Formula & Symmetry & System & Theory & Result \\
\hline
Ta3W & Immm & - & r2SCAN & volume 17 Å³ per atom \\
HgXe35 & P-6m2 & (30-34) surface & r2SCAN+rVV10 & surface energy γ 0.1 J/m2 \\
Ni5Si & Cmmm & - & r2SCAN & volume 10 Å³ per atom \\
(100) fcc Th surface & - & - & r2SCAN & surface energy γ 1.2 J/m2 \\
MgV2O6 & C2/c & - & r2SCAN & average surface energy γ_avg of the Wulff particle 0.45 J/m2; dominant facet family's share of the equilibrium crystal shape (ECS) area 68 %; flatness of the equilibrium crystal habit 1.16; Wulff shape elongation 1.46; particle sphericity from the Wulff construction 0.81; formation energy at a particle size of 5 nm -2.620 eV per atom \\
Cd₃Cs₂Te₄ & Ibam & - & HSEsol & E_f -0.8 eV per atom \\
TlInTeO6 & P321 & - & HSE06 & net magnetization 0.0 μB/atom \\
(100) As₂NiRhYb surface & P4/nmm & no spin & r2SCAN & surface energy γ 1.0 J/m2 \\
AlCuF₆ & P2₁/c & - & r2SCAN+rVV10 & E_f -2.8 eV per atom \\
BiLuS₃ & C2/m & - & HSE06 & calculated Eg 2.4 eV \\
Ag₅Al₃I₂Se₆ & I4̄3m & - & r2SCAN+rVV10 & density ρ 5.35 g/cm^3; E_compound − E_competing phases 30 meV/atom; E_coh per atom 3.45 eV per atom \\
BrClNTa & C2/m & - & r2SCAN+rVV10 & shear modulus 19 GPa; Young's modulus 46 GPa \\
InP₂Y & P3m1 & - & HSE06 & calculated Eg 1.3 eV \\
La₁₇PaSi₁₈Zn₁₈ & P6̄2m & - & r2SCAN & density ρ 5.87 g/cm^3; E_compound − E_competing phases 9 meV/atom; E_coh per atom 4.10 eV per atom; DOS at EF 0.55 per eV per atom \\
SSc₂Se₂ & C2/m & - & G0W0 with spin-orbit coupling & calculated Eg 2.0 eV \\
Ag₁₅Al₁₅Hg₂O₃₂ & R3̄m & - & r2SCAN & density ρ 6.74 g/cm^3; E_compound − E_competing phases 43 meV/atom; E_coh per atom 4.97 eV per atom \\
F₂HO₆RbTe₂ & P1 & - & derived from HSE06, and from the study of self-trapping (r2SCAN+rVV10, with the carrier's self-interaction removed), with any spin-orbit correction & calculated bandgap with any SOC correction, minus the depth of the hole polaron level 1.53 eV \\
AcTh2NbO8 & I-42m & - & r2SCAN & bulk modulus B0 120 GPa \\
Ge₂Te₅Y₂ & P3̄m1 & - & r2SCAN+D4 & net magnetization 0.0 μB/atom \\
Cl₄H₂K₆O₁₂Pt₂S₃Se & P1 & - & r2SCAN & E_f -1.5 eV per atom \\
KMnO₈W₂ & P1̄ & - & r2SCAN+U & shear modulus 38 GPa; Young's modulus 99 GPa \\
KSi₆W₃ & P4/nmm & no spin & r2SCAN+rVV10 & density ρ 6.43 g/cm^3; E_coh per atom 5.55 eV per atom; DOS at EF 0.604 per eV per atom \\
K3PO4 & P213 & - & r2SCAN & volume 16 Å³ per atom \\
AlLuO₃ & R3c & - & G0W0 from r2SCAN (with r2SCAN's spin-orbit coupling added) & calculated smallest direct gap from G0W0 with spin-orbit coupling 7.89 eV; calculated ΔEg (direct minus fundamental, SOC-corrected G0W0) 0.00 eV \\